First-principles data

Mo (No. 229), isolated 1.73 nm thick (100) slab, 11-atomic-layer film with current flowing along [001] at 300 K | PBEsol + non-self-consistent spin-orbit coupling on rescaled r2SCAN geometries (remark: not checked against measurements) | ballistic conductance per width (Fermi level shifted by -0.2 eV) 15.8 G₀/nm | ballistic conductance per width (Fermi level shifted by -0.1 eV) 17.0 G₀/nm | ballistic conductance per width (Fermi level shifted by +0.1 eV) 19.9 G₀/nm | ballistic conductance per width (Fermi level shifted by +0.2 eV) 21.2 G₀/nm
intermetallic IrAl (No. 221), isolated 1.06 nm thick (110) slab, 5-atomic-layer film with current flowing along [001] at 300 K | r²SCAN (remark: not checked against measurements) | ballistic conductance per width 10.8 G₀/nm | ballistic conductance per cross-sectional area 0.791 ×10¹⁵ S/m² | ratio to the bulk's ballistic conductance per area 2.45 | ratio to the bulk's conductivity (at the same constant relaxation time) 2.26
cobalt silicide CoSi2 (No. 225), isolated 1.23 nm thick (111) slab, 12-atomic-layer slab, both surfaces Si-terminated, unrelaxed spacing of 0.77 Å to the subsurface Co layer, T = 300 K, transport along [1-21] | RPBE on rescaled r2SCAN geometries (remark: not checked against measurements) | ballistic conductance per width 13.3 G₀/nm | ballistic conductance per cross-sectional area 0.831 ×10¹⁵ S/m² | ratio to the bulk's ballistic conductance per area 1.04 | ratio to the bulk's conductivity (at the same constant relaxation time) 0.829
intermetallic NiAl (No. 221), isolated 0.74 nm thick (111) slab, 9 atomic layers, Al-terminated on both sides, ordered N adlayer of 7.1 atoms/nm² on the top surface, T = 300 K, transport along [1-21] | r²SCAN (remark: not checked against measurements) | ballistic conductance per width (Fermi level shifted by -0.2 eV) 4.79 G₀/nm | ballistic conductance per width (Fermi level shifted by -0.1 eV) 5.55 G₀/nm | ballistic conductance per width (Fermi level shifted by +0.1 eV) 5.02 G₀/nm | ballistic conductance per width (Fermi level shifted by +0.2 eV) 4.40 G₀/nm
tungsten carbide WC (No. 187), isolated 0.43 nm thick (0001) slab, 3 atomic layers, W-terminated on both sides, T = 300 K, transport along [1-100] | PBEsol on rescaled r2SCAN geometries (remark: not checked against measurements; very sensitive to the Fermi level) | ballistic conductance per width (Fermi level shifted by -0.2 eV) 3.48 G₀/nm | ballistic conductance per width (Fermi level shifted by -0.1 eV) 3.07 G₀/nm | ballistic conductance per width (Fermi level shifted by +0.1 eV) 5.38 G₀/nm | ballistic conductance per width (Fermi level shifted by +0.2 eV) 6.70 G₀/nm
molybdenum phosphide MoP (No. 187), isolated 4.93 nm thick (0001) slab, 31 atomic layers, Mo-terminated on both sides, T = 300 K, transport along [11-20] | r²SCAN (remark: not checked against measurements) | ballistic conductance per width 36.4 G₀/nm | ballistic conductance per cross-sectional area 0.572 ×10¹⁵ S/m² | ratio to the bulk's ballistic conductance per area 0.954 | ratio to the bulk's conductivity (at the same constant relaxation time) 0.779
Cu (No. 225), isolated 1.43 nm thick (100) slab, 8-atomic-layer film with current flowing along [011] at 300 K | RPBE on rescaled r2SCAN geometries (remark: not checked against measurements) | ballistic conductance per width 20.5 G₀/nm | ballistic conductance per cross-sectional area 1.08 ×10¹⁵ S/m² | ratio to the bulk's ballistic conductance per area 0.968 | ratio to the bulk's conductivity (at the same constant relaxation time) 0.893
Ir (No. 225), isolated 1.11 nm thick (111) slab, thickness: 5 atomic layers, top-side adsorbate: ordered F at 7.8 atoms/nm², temperature: 300 K, transport direction: [10-1] | RPBE on rescaled r2SCAN geometries (remark: not checked against measurements) | ballistic conductance per width 21.0 G₀/nm | ballistic conductance per cross-sectional area 1.45 ×10¹⁵ S/m² | ratio to the bulk's ballistic conductance per area 0.728 | ratio to the bulk's conductivity (at the same constant relaxation time) 0.498 | ratio to the clean film's ballistic conductance (along the same crystal direction) 0.809
intermetallic RhAl (No. 221), isolated 1.8 nm thick (111) slab, 21 atomic layers, Al-terminated on both sides, T = 300 K, transport along [10-1] | PBEsol + non-self-consistent spin-orbit coupling on rescaled r2SCAN geometries (remark: not checked against measurements) | ballistic conductance per width 10.6 G₀/nm | ballistic conductance per cross-sectional area 0.455 ×10¹⁵ S/m² | ratio to the bulk's ballistic conductance per area 1.08 | ratio to the bulk's conductivity (at the same constant relaxation time) 0.792
Rh (No. 225), isolated 2.28 nm thick (100) slab, 12-atomic-layer film with current flowing along [001] at 300 K | r²SCAN (remark: not checked against measurements) | ballistic conductance per width 54.8 G₀/nm | ballistic conductance per cross-sectional area 1.86 ×10¹⁵ S/m² | ratio to the bulk's ballistic conductance per area 0.782 | ratio to the bulk's conductivity (at the same constant relaxation time) 0.605
intermetallic CoAl (No. 221), isolated 1.22 nm thick (111) slab, 15 atomic layers, Al-terminated on both sides, T = 300 K, transport along [10-1] | RPBE on rescaled PBEsol geometries (remark: not checked against measurements) | ballistic conductance per width (Fermi level shifted by -0.2 eV) 9.63 G₀/nm | ballistic conductance per width (Fermi level shifted by -0.1 eV) 10.0 G₀/nm | ballistic conductance per width (Fermi level shifted by +0.1 eV) 7.39 G₀/nm | ballistic conductance per width (Fermi level shifted by +0.2 eV) 6.90 G₀/nm
molybdenum silicide MoSi2 (No. 139), isolated 1.81 nm thick (110) slab, thickness: 8 atomic layers, top-side adsorbate: ordered H at 5.6 atoms/nm², temperature: 300 K, transport direction: [1-10] | PBEsol on rescaled r2SCAN geometries (remark: not checked against measurements) | ballistic conductance per width (Fermi level shifted by -0.2 eV) 7.97 G₀/nm | ballistic conductance per width (Fermi level shifted by -0.1 eV) 5.85 G₀/nm | ballistic conductance per width (Fermi level shifted by +0.1 eV) 7.21 G₀/nm | ballistic conductance per width (Fermi level shifted by +0.2 eV) 7.99 G₀/nm
intermetallic RuAl (No. 221), isolated 0.63 nm thick (110) slab, thickness: 3 atomic layers, top-side adsorbate: ordered Cl at 7.9 atoms/nm², temperature: 300 K, transport direction: [1-10] | PBEsol on rescaled r2SCAN geometries (remark: not checked against measurements; functionals differ widely on its moments; the adsorbed atoms are so close that they probably repel and overlap) | ballistic conductance per width (Fermi level shifted by -0.2 eV) 5.52 G₀/nm | ballistic conductance per width (Fermi level shifted by -0.1 eV) 4.65 G₀/nm | ballistic conductance per width (Fermi level shifted by +0.1 eV) 3.68 G₀/nm | ballistic conductance per width (Fermi level shifted by +0.2 eV) 3.32 G₀/nm
Au (Fm-3m), free-standing 1.17 nm thick (110) film, 8 atomic layers, 300 K, current along [1-10] | RPBE on rescaled r2SCAN geometries (remark: not checked against measurements) | ballistic conductance per width 13.7 G₀/nm | ballistic conductance per cross-sectional area 0.894 ×10¹⁵ S/m² | ratio to the bulk's ballistic conductance per area 1.02 | ratio to the bulk's conductivity (at the same constant relaxation time) 0.955
Ru (No. 194), isolated 3.05 nm thick (10-10) slab, thickness 26 atomic layers, two Ru-terminated surfaces, each cut 0.78 Å above the underlying layer, T = 300 K, I ∥ [1-210] | PBEsol on rescaled r2SCAN geometries (remark: not checked against measurements; functionals differ widely on its moments) | ballistic conductance per width 49.0 G₀/nm | ballistic conductance per cross-sectional area 1.25 ×10¹⁵ S/m² | ratio to the bulk's ballistic conductance per area 0.851 | ratio to the bulk's conductivity (at the same constant relaxation time) 0.691 | share of the ballistic conductance in the majority spin channel 50 %
Al3Sc (Pm-3m), free-standing 1.89 nm thick (111) film, 8 atomic layers, with 3.5 N atoms/nm² adsorbed in an ordered layer on the top face, 300 K, current along [1-21] | RPBE on rescaled r2SCAN geometries (remark: not checked against measurements) | ballistic conductance per width 8.40 G₀/nm | ballistic conductance per cross-sectional area 0.341 ×10¹⁵ S/m² | ratio to the bulk's ballistic conductance per area 0.612 | ratio to the bulk's conductivity (at the same constant relaxation time) 0.333 | ratio to the clean film's ballistic conductance (along the same crystal direction) 0.915
ruthenium silicide RuSi (No. 221), isolated 0.73 nm thick (100) slab, 5 atomic layers, Si-terminated on both sides, T = 300 K, transport along [011] | PBEsol on rescaled r2SCAN geometries (remark: not checked against measurements) | ballistic conductance per width 8.24 G₀/nm | ballistic conductance per cross-sectional area 0.877 ×10¹⁵ S/m² | ratio to the bulk's ballistic conductance per area 1.94 | ratio to the bulk's conductivity (at the same constant relaxation time) 0.820 | share of the ballistic conductance in the majority spin channel 47 %
vanadium silicide VSi2 (No. 180), isolated 0.42 nm thick (0001) slab, 2-atomic-layer film with current flowing along [10-10] at 300 K | r²SCAN (remark: not checked against measurements; magnetic here, unlike the bulk, perhaps spuriously) | ballistic conductance per width (Fermi level shifted by -0.2 eV) 0.655 G₀/nm | ballistic conductance per width (Fermi level shifted by -0.1 eV) 0.760 G₀/nm | ballistic conductance per width (Fermi level shifted by +0.1 eV) 1.46 G₀/nm | ballistic conductance per width (Fermi level shifted by +0.2 eV) 2.19 G₀/nm
NbAs (I41md), free-standing 1.18 nm thick (001) film, 8 atomic layers, unlike faces with the top one Nb-terminated, 300 K, current along the less conductive in-plane <100> axis | RPBE on rescaled r2SCAN geometries (remark: not checked against measurements) | ballistic conductance per width (Fermi level shifted by -0.2 eV) 6.30 G₀/nm | ballistic conductance per width (Fermi level shifted by -0.1 eV) 5.05 G₀/nm | ballistic conductance per width (Fermi level shifted by +0.1 eV) 4.20 G₀/nm | ballistic conductance per width (Fermi level shifted by +0.2 eV) 3.62 G₀/nm
Pt (No. 225), isolated 2.94 nm thick (111) slab, 13-atomic-layer film with current flowing along [10-1] at 300 K | RPBE on rescaled PBEsol geometries (remark: not checked against measurements) | ballistic conductance per width 67.6 G₀/nm | ballistic conductance per cross-sectional area 1.75 ×10¹⁵ S/m² | ratio to the bulk's ballistic conductance per area 0.869 | ratio to the bulk's conductivity (at the same constant relaxation time) 0.712
tantalum nitride TaN (No. 187), isolated 0.72 nm thick (0001) slab, 5 atomic layers, Ta-terminated on both sides, ordered N adlayer of 6.7 atoms/nm² on the top surface, T = 300 K, transport along [11-20] | PBEsol + non-self-consistent spin-orbit coupling on rescaled r2SCAN geometries (remark: not checked against measurements) | ballistic conductance per width 7.20 G₀/nm | ballistic conductance per cross-sectional area 0.777 ×10¹⁵ S/m² | ratio to the bulk's ballistic conductance per area 40.9 | ratio to the bulk's conductivity (at the same constant relaxation time) 38.8
cobalt silicide CoSi (No. 198), isolated 1.1 nm thick (100) slab, 20 atomic layers, Co/Si termination on both surfaces, each cut 0.87 Å above the next Co/Si layer, ordered O adlayer on the top surface at 5.2 atoms/nm², T = 300 K, transport along the lower-conductance in-plane <100> direction | RPBE on rescaled r2SCAN geometries (remark: not checked against measurements; another spin state competes) | ballistic conductance per width 2.92 G₀/nm | ballistic conductance per cross-sectional area 0.203 ×10¹⁵ S/m² | ratio to the bulk's ballistic conductance per area 2.69 | ratio to the bulk's conductivity (at the same constant relaxation time) 2.00 | share of the ballistic conductance in the majority spin channel 60 %
Ta (No. 229), isolated 0.5 nm thick (100) slab, 3-atomic-layer film with current flowing along [011] at 300 K | RPBE on rescaled r2SCAN geometries (remark: not checked against measurements) | ballistic conductance per width (Fermi level shifted by -0.2 eV) 8.16 G₀/nm | ballistic conductance per width (Fermi level shifted by -0.1 eV) 7.73 G₀/nm | ballistic conductance per width (Fermi level shifted by +0.1 eV) 5.72 G₀/nm | ballistic conductance per width (Fermi level shifted by +0.2 eV) 4.29 G₀/nm
Ag (No. 225), isolated 0.24 nm thick (111) slab, 1-atomic-layer slab, [10-1] transport direction, 300 K | r²SCAN (remark: not checked against measurements) | ballistic conductance per width (Fermi level shifted by -0.2 eV) 2.95 G₀/nm | ballistic conductance per width (Fermi level shifted by -0.1 eV) 2.99 G₀/nm | ballistic conductance per width (Fermi level shifted by +0.1 eV) 3.06 G₀/nm | ballistic conductance per width (Fermi level shifted by +0.2 eV) 3.10 G₀/nm